{"compound": "Ga₂AuRhSr", "space_group": "P4/nmm", "method": "r²SCAN", "theoretical E_g (with SOC) [eV]": 0.00}
{"compound": "ZrCrLiS₄", "space_group": "Imma", "method": "r²SCAN", "occupation n_3d per Cr atom": 4.7, "occupied Cr 3d band center relative to the valence band maximum [eV]": -1.79, "occupation n_4d per Zr atom": 2.5, "occupation n_3p per S atom": 4.8, "occupied S 3p band center relative to the valence band maximum [eV]": -2.33}
{"compound": "CrMnIr2", "space_group": "P4/mmm", "method": "r²SCAN", "Cr–Ir nearest-neighbor distance [angstrom]": 2.66, "Mn–Ir nearest-neighbor distance [angstrom]": 2.66}
{"compound": "AgYTeS", "space_group": "P2₁", "method": "r2SCAN+rVV10 shifted to the HSE06 gap", "refractive index at 33° from [001] at a wavelength of 589 nm": 3.39, "refractive index at 589 nm for light polarized at 31° to a": 3.45, "refractive index at 589 nm for light polarized along b": 3.47}
{"compound": "La₂H₃P₃O₉", "space_group": "Pnma", "method": "r²SCAN", "hull distance [meV atom⁻¹]": 38, "cohesive energy per atom [eV/atom]": 5.46, "crystallographic density D_x [g/cm³]": 4.00}
{"compound": "Y₂Se₃O₁₂", "space_group": "R-3c", "method": "HSE", "theoretical band gap E_g [eV]": 6.4}
{"compound": "MgY₂La₈", "space_group": "C2/m", "method": "r²SCAN", "formation energy per atom [eV/atom]": 0.0}
{"compound": "ZnKSb", "space_group": "P6₃/mmc", "method": "r2SCAN+SOC", "spin-splitting energy ΔE (VB) [meV]": 0.00, "VB spin-splitting coefficient α [eV Å]": 0.00, "conduction-electron spin splitting [meV]": 0.00, "conduction-band spin-splitting constant α [eV Å]": 0.00}
{"compound": "RbUOS2", "space_group": "P21/m", "method": "r2SCAN+rVV10", "hull distance [meV atom⁻¹]": 56, "cohesive energy per atom [eV/atom]": 5.30, "crystallographic density D_x [g/cm³]": 5.05, "ΔH_f (incl. SOC) [eV/atom]": -2.147}
{"compound": "PbAgF₄", "space_group": "I4/mcm", "method": "r²SCAN", "average volume per atom [Å^3/atom]": 16}
{"compound": "Pt₂PdYSi₂", "space_group": "P-3m1", "method": "r²SCAN", "occupation n_3p per Si atom": 2.9, "silicon 3p band centre (filled states only, Fermi level at zero) [eV]": -4.55}
{"compound": "BiRb₃Cl₆", "space_group": "P2₁/c", "method": "r2SCAN+rVV10", "occupation n_4p per Rb atom": 6.0, "occupied Rb 4p band center relative to the valence band maximum [eV]": -8.84, "occupation n_6s per Bi atom": 2.0, "occupied Bi 6s band center relative to the valence band maximum [eV]": -8.56, "occupation n_6p per Bi atom": 1.8, "occupation n_3p per Cl atom": 5.6}
{"compound": "KGe3As3", "space_group": "Pnma", "method": "r2SCAN+rVV10", "mean Bader effective charge Q_B of K [e]": 0.79, "mean Bader effective charge Q_B of Ge [e]": 0.31, "mean Bader effective charge Q_B of As [e]": -0.57}
{"compound": "Al₂ZnSe₂S₂", "space_group": "Pm", "method": "r²SCAN", "K_0 [GPa]": 44}
{"compound": "Sr2LaInN", "space_group": "P4/mmm", "method": "r2SCAN+rVV10", "occupation n_5p per In atom": 3.0, "indium 5p band centre (filled states only, Fermi level at zero) [eV]": -0.80, "occupation n_2p per N atom": 4.4, "nitrogen 2p band centre (filled states only, Fermi level at zero) [eV]": -2.17}
{"compound": "Pt₂Hf₂Ca", "space_group": "I4/mmm", "method": "r²SCAN", "K_0 [GPa]": 118}